crystal; symmetry; case; theory; result
C15 TaV2; -; vanadium-site indium (In_V), 1 in 16; OFR2; electronic density of states near the Fermi level (within about 0.4 eV) 0.985 states/eV per atom
MgNbGa2; No. 123; magnesium-site aluminum (AlMg), 1 in 8; hybrid DFT (HSE06); electronic density of states near the Fermi level (within about 0.4 eV) 0.403 states/eV per atom
(100)-oriented α-cristobalite GeO2 surface; -; 10.0 Å film; DFT (r2SCAN); CBM depth below vacuum 4.6 eV
ordered In0.875Ga0.125Se0.75S0.25; No. 156; neutral sulfur monovacancy (VS) (site 2 of 2), 48-atom cell; r2SCANh; "calculated largest E_g near the Fermi energy 1.151 eV; calculated energy gap between occupied and unoccupied states 1.151 eV"